Computed values

Crystal  Space group  System  Functional  Remark  Result
Cs2CaCd2S4(010) surface  C2/m  4.2 Å thick  HSE12  -  calculated direct band gap 3.054 eV
Ba2Se3(010) surface  Cmc21  17.6 Å thick  GGA-PBEsol  -  mean nearest-neighbour distance 2.883 Å; z_max − z_min of the slab's atomic positions 17.29 Å; shortest interatomic distance 2.456 Å
GeSiC2(100) surface  Ama2  7.9 Å thick  GGA-PBEsol  -  ionization potential 4.70 eV
K3H2F  P-3m1  -  GGA-PBEsol  -  calculated bandgap 3.39 eV
Ti2Pt3Cu3  R32  Pt-site Zn, substituted fraction x = 1/12  GGA-PBEsol  -  energy of substitution 0.87 eV
CdZn2S2Te  P3m1  (11-20) surface, 6.1 Å film  HSE06 hybrid DFT  -  ionization potential 6.10 eV
Pb4Se3Te  I4/mmm  -  r2SCAN meta-GGA  -  calculated largest eigenvalue gap in the neighborhood of the Fermi level 0.493 eV; calculated ε(lowest unoccupied) − ε(highest occupied) 0.493 eV
Ca5Zn4Ga(101) surface  P4/mmm  3.5 Å thick  r2SCAN meta-GGA  -  surface energy γ 0.89 J/m^2
Cs2NiCl5  I4mm  -  HSE06 hybrid DFT  -  E_form -1.50 eV per atom
AgBi2S3Cl  P21/m  (010) surface, 6.0 Å film  DFT-LDA  -  ionization potential 5.44 eV
Co3Ni2Al5  P4/mmm  -  HSE06 hybrid DFT  doubtful: it includes the strain energy of another functional's geometry  E_form -0.56 eV per atom
CdHgS2  -  (100) slab, film thickness ~10 Å, {110}-oriented with respect to the parent cubic axes, Se in place of the outermost S  sX-LDA  -  calculated bandgap 1.46 eV
B2 TiCo  Pm-3m  Sc substituting for Ti, 1 in 16  r2SCAN meta-GGA  -  energy of substitution 0.22 eV
MoCo3Al2  P4/mmm  -  MACE-MPA-0 (machine-learned potential)  -  cell volume per atom 12.1 Å3/atom
Pb3Hg3SeTeS4  Cm  -  HSE06 hybrid DFT  -  calculated bandgap 1.30 eV
CoAsO4(110) surface  Imma  10.0 Å thick  HSE06 hybrid DFT  -  ionization potential 7.85 eV